Relaxed structures from a DFT study of the step Zn-O-H* + HfCl4 → Zn-O-HfCl3* + HCl (earlier: ZnMe2 binds at O-H and loses Me as CH4, then H2O replaces the grafted group's Me with OH, releasing CH4) on α-cristobalite SiO2(101) with 4.9 single silanols per nm²

They can include metastable forms, forms that only their symmetry keeps from distorting, and reference structures, such as a clean host or a free molecule. Many lattices were held, and may come from another functional. Learned potentials proposed many of the starting structures, and made any amorphous part.

A slab (16 H, 65 O, 32 Si and 1 Zn atoms), relaxed in r2SCAN+rVV10 with the first 40 atoms held:
114
Lattice="12.8567 0 0 -2.0524 12.6918 0 0 0 20" pbc="T T F"
H 7.08 2.814 4.75
H 3.353 5.987 4.75
H -0.375 9.16 4.75
H 8.755 12.333 4.75
H 1.73 0.184 5.224
H 10.859 3.357 5.224
H 7.132 6.53 5.224
H 3.405 9.703 5.224
O 5.86 1.102 6.082
Si 6.589 2.542 6.105
O 2.133 4.275 6.082
Si 2.862 5.715 6.105
O 11.262 7.448 6.082
Si -0.866 8.888 6.105
O 7.535 10.621 6.082
Si 8.264 12.061 6.105
O 9.266 0.518 6.524
O 5.539 3.691 6.524
O 1.812 6.864 6.524
O 10.942 10.037 6.524
Si 2.254 0.294 6.593
O 0 2.816 6.648
Si 11.383 3.467 6.593
O 9.129 5.989 6.648
Si 7.656 6.64 6.593
O 5.402 9.162 6.648
Si 3.929 9.813 6.593
O 1.675 12.335 6.648
O 2.383 1.84 7.04
O 11.512 5.013 7.04
O 7.785 8.186 7.04
O 4.058 11.358 7.04
Si 5.232 0.017 7.095
Si 1.505 3.19 7.095
Si 10.634 6.363 7.095
Si 6.907 9.536 7.095
O 7.806 2.577 7.164
O 4.078 5.75 7.164
O 0.351 8.923 7.164
O 9.48 12.096 7.164
Si 9.108 1.72 7.602
O 10.408 2.676 7.618
Si 5.379 4.895 7.604
O 6.682 5.85 7.615
Si 1.65 8.063 7.603
O 2.952 9.021 7.615
Si 10.779 11.236 7.605
O -0.775 12.193 7.616
O 5.229 0.646 8.59
O 1.52 3.829 8.574
O 10.656 7.012 8.571
O 6.937 10.193 8.568
O 8.924 1.143 9.105
O 5.204 4.336 9.11
O 1.457 7.452 9.084
O 10.566 10.653 9.096
Si 4.533 0.437 10.031
O 0.067 2.169 10.004
Si 0.847 3.591 10.017
O 9.2 5.352 9.986
Si 9.984 6.771 10.011
O 5.452 8.531 9.95
Si 6.259 9.931 9.999
O 1.686 11.727 10.048
O -0.178 4.8 10.34
O 8.959 7.975 10.342
O 5.235 11.142 10.338
O 3.583 1.682 10.406
Si 9.408 1.368 10.636
Si 5.675 4.573 10.644
Si 1.929 7.7 10.616
Si 11.065 10.849 10.629
O -0.336 10.204 10.842
O 10.868 0.751 10.911
O 7.139 3.948 10.911
O 3.405 7.088 10.871
O 2.055 9.269 10.933
O 9.509 2.932 11.01
O 5.807 6.144 11.01
O -1.666 12.419 10.991
Si 12.428 1.111 11.138
O 2.001 3.632 11.145
Si 8.69 4.319 11.133
O 11.14 6.793 11.142
Si 4.94 7.502 11.104
O 7.402 9.954 11.14
O 5.717 0.422 11.169
Si 1.198 10.628 11.169
Si -0.392 5.927 11.488
Si 8.73 9.092 11.495
Si 5.027 12.28 11.454
O 8.331 0.588 11.578
Si 3.342 2.82 11.555
O 4.614 3.823 11.599
O 0.884 6.917 11.575
O 9.996 10.091 11.586
O 5.156 8.24 12.55
O -0.189 1.77 12.607
O 8.938 4.995 12.595
O 1.418 11.177 12.642
H 9.853 4.966 12.913
O -0.752 5.215 12.91
H 6.056 8.182 12.905
O 8.365 8.37 12.909
O 4.676 11.57 12.911
H 0.71 1.712 12.961
O 3.031 2.18 12.997
H 4.843 10.617 12.98
H -0.299 4.392 13.126
H 8.755 7.506 13.084
Zn 2.604 12.299 13.384
H 3.779 1.931 13.617
O 4.891 1.067 14.423
H 5.8 1.362 14.519

A slab (16 H, 65 O, 32 Si and 1 Zn atoms), relaxed in rev-vdW-DF2 with the first 40 atoms held:
114
Lattice="12.8567 0 0 -2.0524 12.6918 0 0 0 20" pbc="T T F"
H 7.08 2.814 4.75
H 3.353 5.987 4.75
H -0.375 9.16 4.75
H 8.755 12.333 4.75
H 1.73 0.184 5.224
H 10.859 3.357 5.224
H 7.132 6.53 5.224
H 3.405 9.703 5.224
O 5.86 1.102 6.082
Si 6.589 2.542 6.105
O 2.133 4.275 6.082
Si 2.862 5.715 6.105
O 11.262 7.448 6.082
Si -0.866 8.888 6.105
O 7.535 10.621 6.082
Si 8.264 12.061 6.105
O 9.266 0.518 6.524
O 5.539 3.691 6.524
O 1.812 6.864 6.524
O 10.942 10.037 6.524
Si 2.254 0.294 6.593
O 0 2.816 6.648
Si 11.383 3.467 6.593
O 9.129 5.989 6.648
Si 7.656 6.64 6.593
O 5.402 9.162 6.648
Si 3.929 9.813 6.593
O 1.675 12.335 6.648
O 2.383 1.84 7.04
O 11.512 5.013 7.04
O 7.785 8.186 7.04
O 4.058 11.358 7.04
Si 5.232 0.017 7.095
Si 1.505 3.19 7.095
Si 10.634 6.363 7.095
Si 6.907 9.536 7.095
O 7.806 2.577 7.164
O 4.078 5.75 7.164
O 0.351 8.923 7.164
O 9.48 12.096 7.164
Si 9.109 1.715 7.625
O 10.418 2.677 7.649
Si 5.38 4.89 7.626
O 6.691 5.851 7.646
Si 1.65 8.057 7.624
O 2.961 9.022 7.647
Si 10.779 11.231 7.627
O -0.765 12.193 7.648
O 5.224 0.653 8.604
O 1.525 3.842 8.583
O 10.66 7.023 8.581
O 6.943 10.203 8.578
O 8.916 1.129 9.137
O 5.192 4.322 9.141
O 1.446 7.431 9.112
O 10.546 10.64 9.125
O 0.088 2.145 10.022
Si 0.845 3.593 10.034
O 9.21 5.331 10.001
Si 9.979 6.772 10.028
O 5.458 8.514 9.968
Si 6.254 9.935 10.015
Si 4.531 0.44 10.061
O 1.696 11.709 10.089
O 5.206 11.145 10.344
O 3.554 1.681 10.435
O -0.214 4.793 10.351
O 8.925 7.97 10.353
Si 9.428 1.343 10.676
Si 5.691 4.551 10.682
Si 1.944 7.666 10.651
Si 11.076 10.818 10.663
O -0.323 10.135 10.845
O 10.892 0.696 10.936
O 7.157 3.892 10.935
O 3.423 7.025 10.894
O 2.106 9.243 10.979
O -1.613 12.393 11.045
O 9.562 2.914 11.065
O 5.859 6.129 11.059
Si 4.958 7.482 11.142
O 5.72 0.453 11.21
Si 12.456 1.087 11.178
O 1.998 3.672 11.178
Si 8.711 4.298 11.171
O 11.134 6.822 11.177
O 7.396 9.982 11.176
Si 1.207 10.592 11.208
Si -0.409 5.917 11.524
Si 8.713 9.083 11.533
Si 5.018 12.272 11.493
O 8.348 0.566 11.639
Si 3.327 2.824 11.6
O 0.893 6.89 11.632
O 10.005 10.066 11.645
O 4.627 3.81 11.663
O 8.943 4.999 12.641
O 5.159 8.239 12.595
O -0.172 1.769 12.654
O 1.377 11.124 12.707
O -0.801 5.186 12.946
O 8.317 8.34 12.946
O 4.658 11.532 12.949
H 0.74 1.721 13.009
H 9.87 4.969 12.963
H 6.07 8.181 12.955
H 4.826 10.565 12.995
O 2.981 2.186 13.051
H -0.365 4.338 13.147
H 8.691 7.453 13.103
Zn 2.554 12.232 13.494
H 3.726 1.911 13.679
O 4.821 1.026 14.51
H 5.741 1.324 14.608

A slab (16 H, 65 O, 32 Si and 1 Zn atoms), relaxed in PBEsol with the first 40 atoms held:
114
Lattice="12.8567 0 0 -2.0524 12.6918 0 0 0 20" pbc="T T F"
H 7.08 2.814 4.75
H 3.353 5.987 4.75
H -0.375 9.16 4.75
H 8.755 12.333 4.75
H 1.73 0.184 5.224
H 10.859 3.357 5.224
H 7.132 6.53 5.224
H 3.405 9.703 5.224
O 5.86 1.102 6.082
Si 6.589 2.542 6.105
O 2.133 4.275 6.082
Si 2.862 5.715 6.105
O 11.262 7.448 6.082
Si -0.866 8.888 6.105
O 7.535 10.621 6.082
Si 8.264 12.061 6.105
O 9.266 0.518 6.524
O 5.539 3.691 6.524
O 1.812 6.864 6.524
O 10.942 10.037 6.524
Si 2.254 0.294 6.593
O 0 2.816 6.648
Si 11.383 3.467 6.593
O 9.129 5.989 6.648
Si 7.656 6.64 6.593
O 5.402 9.162 6.648
Si 3.929 9.813 6.593
O 1.675 12.335 6.648
O 2.383 1.84 7.04
O 11.512 5.013 7.04
O 7.785 8.186 7.04
O 4.058 11.358 7.04
Si 5.232 0.017 7.095
Si 1.505 3.19 7.095
Si 10.634 6.363 7.095
Si 6.907 9.536 7.095
O 7.806 2.577 7.164
O 4.078 5.75 7.164
O 0.351 8.923 7.164
O 9.48 12.096 7.164
Si 9.112 1.719 7.62
O 10.416 2.678 7.637
Si 5.382 4.894 7.622
O 6.689 5.852 7.634
Si 1.652 8.059 7.619
O 2.958 9.023 7.635
Si 10.78 11.234 7.623
O -0.767 12.192 7.635
O 5.217 0.632 8.609
O 1.521 3.832 8.581
O 10.66 7.018 8.576
O 6.936 10.194 8.578
O 8.938 1.16 9.143
O 5.211 4.351 9.146
O 1.463 7.44 9.109
O 10.559 10.668 9.13
O 0.076 2.153 10.024
Si 0.841 3.592 10.03
O 9.186 5.347 9.989
Si 9.972 6.775 10.017
O 5.418 8.537 9.964
Si 6.242 9.936 10.011
Si 4.519 0.443 10.063
O 1.655 11.735 10.111
O -0.211 4.795 10.336
O 8.931 7.981 10.331
O 5.217 11.161 10.338
O 3.575 1.707 10.426
Si 9.406 1.389 10.69
Si 5.665 4.596 10.695
Si 1.913 7.691 10.658
Si 11.041 10.85 10.681
O -0.361 10.189 10.909
O 10.869 0.777 11.004
O 7.131 3.97 10.998
O 3.392 7.087 10.959
O 2.041 9.266 10.971
O 9.503 2.954 11.089
O 5.807 6.17 11.074
O -1.678 12.417 11.078
O 5.705 0.44 11.213
Si 12.441 1.134 11.208
O 1.992 3.673 11.168
Si 8.691 4.355 11.19
O 11.124 6.816 11.162
Si 4.931 7.532 11.163
O 7.38 9.968 11.169
Si 1.177 10.624 11.234
Si -0.424 5.911 11.505
Si 8.698 9.073 11.517
Si 5.016 12.28 11.484
O 8.325 0.593 11.629
Si 3.321 2.834 11.596
O 0.863 6.896 11.62
O 9.968 10.076 11.638
O 4.602 3.84 11.657
O 8.982 5.085 12.631
O 5.187 8.306 12.595
O -0.13 1.838 12.659
O 1.407 11.137 12.728
H 9.93 5.063 12.903
O -0.832 5.168 12.913
H 6.123 8.257 12.9
O 8.294 8.305 12.91
O 4.66 11.541 12.939
H 0.807 1.818 12.961
O 2.967 2.193 13.035
H 8.623 7.389 13.012
H 4.813 10.568 12.971
H -0.446 4.284 13.07
Zn 2.614 12.261 13.423
H 3.722 1.865 13.659
O 4.785 1.065 14.432
H 5.674 1.449 14.503

A slab (3 Cl, 15 H, 1 Hf, 65 O, 32 Si and 1 Zn atoms), relaxed in r2SCAN+rVV10 with the first 40 atoms held:
117
Lattice="12.8567 0 0 -2.0524 12.6918 0 0 0 23" pbc="T T F"
H 7.08 2.814 4.75
H 3.353 5.987 4.75
H -0.375 9.16 4.75
H 8.755 12.333 4.75
H 1.73 0.184 5.224
H 10.859 3.357 5.224
H 7.132 6.53 5.224
H 3.405 9.703 5.224
O 5.86 1.102 6.082
Si 6.589 2.542 6.105
O 2.133 4.275 6.082
Si 2.862 5.715 6.105
O 11.262 7.448 6.082
Si -0.866 8.888 6.105
O 7.535 10.621 6.082
Si 8.264 12.061 6.105
O 9.266 0.518 6.524
O 5.539 3.691 6.524
O 1.812 6.864 6.524
O 10.942 10.037 6.524
Si 2.254 0.294 6.593
O 0 2.816 6.648
Si 11.383 3.467 6.593
O 9.129 5.989 6.648
Si 7.656 6.64 6.593
O 5.402 9.162 6.648
Si 3.929 9.813 6.593
O 1.675 12.335 6.648
O 2.383 1.84 7.04
O 11.512 5.013 7.04
O 7.785 8.186 7.04
O 4.058 11.358 7.04
Si 5.232 0.017 7.095
Si 1.505 3.19 7.095
Si 10.634 6.363 7.095
Si 6.907 9.536 7.095
O 7.806 2.577 7.164
O 4.078 5.75 7.164
O 0.351 8.923 7.164
O 9.48 12.096 7.164
Si 9.102 1.72 7.598
O 10.41 2.669 7.619
Si 5.377 4.897 7.593
O 6.684 5.844 7.618
Si 1.651 8.067 7.607
O 2.956 9.02 7.612
Si 10.778 11.237 7.61
O -0.775 12.194 7.615
O 5.284 0.632 8.591
O 1.52 3.777 8.603
O 10.664 6.97 8.59
O 6.951 10.184 8.568
O 8.852 1.158 9.089
O 5.151 4.33 9.085
O 1.47 7.503 9.107
O 10.573 10.68 9.113
O 5.528 8.448 9.93
Si 4.566 0.342 9.998
O 9.276 5.277 10.045
Si 6.284 9.876 9.995
O 1.722 11.638 9.95
O 0.044 2.139 10.056
Si 0.864 3.537 10.058
Si 10.043 6.707 10.055
O 3.579 1.57 10.349
O 5.219 11.052 10.329
O -0.119 4.764 10.404
O 9 7.898 10.386
Si 9.348 1.31 10.619
Si 5.678 4.52 10.6
Si 1.956 7.725 10.641
Si 11.061 10.844 10.654
O 10.805 0.641 10.774
O 7.132 3.844 10.761
O 3.434 7.099 10.851
O -0.327 10.226 10.85
O 5.813 6.069 11.03
O 2.065 9.28 11.039
Si 12.322 1.074 11.129
O 9.476 2.851 11.087
Si 8.656 4.246 11.127
Si 4.98 7.454 11.098
O 7.43 9.9 11.132
O -1.726 12.403 11.092
O 5.693 0.316 11.196
O 2.033 3.498 11.185
O 11.203 6.729 11.176
Si 1.207 10.654 11.17
Si 3.401 2.708 11.477
Si 8.751 9.038 11.511
Si 5.018 12.16 11.48
O 8.292 0.508 11.55
O 4.631 3.744 11.556
Si -0.311 5.897 11.558
O 0.928 6.93 11.593
O 10.015 10.039 11.595
O 5.197 8.196 12.538
O 12.421 1.835 12.568
O 8.781 4.993 12.565
O 1.404 11.369 12.572
O 3.365 1.891 12.907
H 6.098 8.162 12.895
O 8.379 8.342 12.935
O 4.732 11.449 12.919
O -0.43 5.215 13.016
H 4.78 10.482 12.953
H -0.66 4.28 13.05
H 8.818 7.508 13.139
H 8.261 4.643 13.3
Zn 2.502 12.625 13.264
H 12.166 1.347 13.356
H 3.663 2.386 13.68
O 5.494 0.927 14.472
Cl 6.319 4.184 14.623
Cl 8.933 1.445 14.668
Hf 6.75 1.971 15.332
Cl 6.449 1.765 17.629

A slab (3 Cl, 15 H, 1 Hf, 65 O, 32 Si and 1 Zn atoms), relaxed in rev-vdW-DF2 with the first 40 atoms held:
117
Lattice="12.8567 0 0 -2.0524 12.6918 0 0 0 23" pbc="T T F"
H 7.08 2.814 4.75
H 3.353 5.987 4.75
H -0.375 9.16 4.75
H 8.755 12.333 4.75
H 1.73 0.184 5.224
H 10.859 3.357 5.224
H 7.132 6.53 5.224
H 3.405 9.703 5.224
O 5.86 1.102 6.082
Si 6.589 2.542 6.105
O 2.133 4.275 6.082
Si 2.862 5.715 6.105
O 11.262 7.448 6.082
Si -0.866 8.888 6.105
O 7.535 10.621 6.082
Si 8.264 12.061 6.105
O 9.266 0.518 6.524
O 5.539 3.691 6.524
O 1.812 6.864 6.524
O 10.942 10.037 6.524
Si 2.254 0.294 6.593
O 0 2.816 6.648
Si 11.383 3.467 6.593
O 9.129 5.989 6.648
Si 7.656 6.64 6.593
O 5.402 9.162 6.648
Si 3.929 9.813 6.593
O 1.675 12.335 6.648
O 2.383 1.84 7.04
O 11.512 5.013 7.04
O 7.785 8.186 7.04
O 4.058 11.358 7.04
Si 5.232 0.017 7.095
Si 1.505 3.19 7.095
Si 10.634 6.363 7.095
Si 6.907 9.536 7.095
O 7.806 2.577 7.164
O 4.078 5.75 7.164
O 0.351 8.923 7.164
O 9.48 12.096 7.164
Si 9.104 1.716 7.621
Si 5.378 4.892 7.615
O 6.694 5.844 7.65
Si 1.652 8.062 7.63
O 2.965 9.021 7.644
Si 10.779 11.232 7.632
O -0.765 12.194 7.647
O 10.42 2.67 7.651
O 5.278 0.64 8.605
O 1.529 3.794 8.61
O 10.673 6.982 8.601
O 6.962 10.195 8.578
O 8.84 1.146 9.122
O 5.13 4.315 9.115
O 1.458 7.485 9.137
O 10.552 10.664 9.142
O 5.526 8.441 9.946
Si 4.562 0.352 10.03
Si 6.279 9.885 10.01
O 1.719 11.632 9.992
O 0.059 2.126 10.068
Si 0.863 3.548 10.072
O 9.281 5.265 10.061
Si 10.039 6.714 10.072
O 5.196 11.064 10.329
O 3.554 1.582 10.379
O -0.153 4.768 10.409
O 8.97 7.903 10.39
Si 5.689 4.502 10.632
Si 9.362 1.292 10.659
Si 1.965 7.7 10.68
Si 11.065 10.817 10.69
O 10.826 0.6 10.795
O 7.144 3.792 10.77
O 3.447 7.045 10.882
O -0.321 10.162 10.864
O 9.518 2.84 11.141
O 5.864 6.06 11.067
Si 4.996 7.44 11.134
O 2.108 9.265 11.086
O -1.681 12.385 11.139
O 5.693 0.343 11.238
Si 12.346 1.059 11.162
O 2.027 3.542 11.221
Si 8.666 4.233 11.16
O 11.191 6.758 11.22
O 7.42 9.931 11.17
Si 1.209 10.629 11.211
Si 3.388 2.719 11.53
Si 8.731 9.032 11.547
Si 5.01 12.155 11.518
O 8.308 0.495 11.618
O 4.644 3.744 11.625
Si -0.33 5.887 11.598
O 0.931 6.914 11.653
O 10.015 10.024 11.659
O 12.439 1.838 12.609
O 8.758 5.005 12.604
O 5.207 8.195 12.584
O 1.357 11.333 12.641
H 6.123 8.161 12.937
O 3.315 1.901 12.971
O 8.33 8.304 12.966
H 4.784 10.431 12.968
O 4.714 11.409 12.952
H -0.62 4.21 13.06
O -0.479 5.174 13.053
H 8.737 7.434 13.135
H 8.246 4.628 13.347
H 12.236 1.327 13.41
Zn 2.455 12.554 13.388
H 3.637 2.395 13.748
O 5.428 0.874 14.593
Cl 6.402 4.111 14.76
Cl 8.886 1.221 14.878
Hf 6.719 1.875 15.482
Cl 6.357 1.694 17.78

A slab (3 Cl, 15 H, 1 Hf, 65 O, 32 Si and 1 Zn atoms), relaxed in PBEsol with the first 40 atoms held:
117
Lattice="12.8567 0 0 -2.0524 12.6918 0 0 0 23" pbc="T T F"
H 7.08 2.814 4.75
H 3.353 5.987 4.75
H -0.375 9.16 4.75
H 8.755 12.333 4.75
H 1.73 0.184 5.224
H 10.859 3.357 5.224
H 7.132 6.53 5.224
H 3.405 9.703 5.224
O 5.86 1.102 6.082
Si 6.589 2.542 6.105
O 2.133 4.275 6.082
Si 2.862 5.715 6.105
O 11.262 7.448 6.082
Si -0.866 8.888 6.105
O 7.535 10.621 6.082
Si 8.264 12.061 6.105
O 9.266 0.518 6.524
O 5.539 3.691 6.524
O 1.812 6.864 6.524
O 10.942 10.037 6.524
Si 2.254 0.294 6.593
O 0 2.816 6.648
Si 11.383 3.467 6.593
O 9.129 5.989 6.648
Si 7.656 6.64 6.593
O 5.402 9.162 6.648
Si 3.929 9.813 6.593
O 1.675 12.335 6.648
O 2.383 1.84 7.04
O 11.512 5.013 7.04
O 7.785 8.186 7.04
O 4.058 11.358 7.04
Si 5.232 0.017 7.095
Si 1.505 3.19 7.095
Si 10.634 6.363 7.095
Si 6.907 9.536 7.095
O 7.806 2.577 7.164
O 4.078 5.75 7.164
O 0.351 8.923 7.164
O 9.48 12.096 7.164
Si 9.105 1.719 7.617
O 10.419 2.669 7.639
Si 5.379 4.896 7.608
O 6.692 5.844 7.638
Si 1.654 8.064 7.624
O 2.962 9.023 7.632
Si 10.779 11.235 7.628
O -0.767 12.193 7.635
O 5.283 0.622 8.607
O 1.535 3.77 8.616
O 10.676 6.964 8.603
O 6.96 10.194 8.573
O 8.851 1.183 9.131
O 5.135 4.344 9.113
O 1.481 7.5 9.135
O 10.56 10.693 9.146
O 5.508 8.468 9.942
Si 4.56 0.357 10.029
Si 6.281 9.895 10.006
O 1.687 11.66 10.004
O 0.04 2.134 10.078
Si 0.874 3.533 10.078
O 9.268 5.28 10.08
Si 10.052 6.708 10.076
O 5.221 11.088 10.329
O 3.591 1.615 10.359
O -0.115 4.772 10.405
O 8.999 7.908 10.383
Si 5.673 4.548 10.631
Si 9.339 1.333 10.675
Si 1.955 7.731 10.683
Si 11.041 10.843 10.702
O 10.799 0.655 10.837
O 7.123 3.843 10.785
O 3.439 7.109 10.931
O -0.345 10.209 10.898
O 5.837 6.1 11.068
Si 4.992 7.489 11.148
O 2.067 9.293 11.081
O 5.685 0.334 11.24
Si 12.325 1.09 11.186
O 9.47 2.871 11.182
O 2.025 3.504 11.235
Si 8.639 4.271 11.187
O 11.204 6.739 11.216
O 7.427 9.927 11.154
Si 1.187 10.661 11.225
O -1.733 12.403 11.17
Si 3.412 2.726 11.528
Si 8.731 9.026 11.534
Si 5.011 12.165 11.519
O 8.286 0.525 11.625
O 4.63 3.79 11.621
Si -0.311 5.882 11.591
O 0.927 6.93 11.643
O 9.999 10.031 11.658
O 12.45 1.878 12.621
O 8.726 5.055 12.618
O 5.255 8.251 12.58
O 1.366 11.35 12.654
H 6.194 8.227 12.882
O 8.306 8.281 12.934
O 4.706 11.419 12.945
O 3.387 1.903 12.962
H -0.514 4.186 13.029
O -0.458 5.161 13.038
H 8.647 7.371 13.048
H 4.8 10.441 12.963
Zn 2.483 12.578 13.333
H 12.344 1.354 13.431
H 8.309 4.62 13.394
H 3.889 2.313 13.694
O 5.404 0.908 14.558
Cl 6.942 3.892 15.035
Cl 8.716 0.513 15.448
Hf 6.695 1.634 15.676
Cl 5.916 1.517 17.855
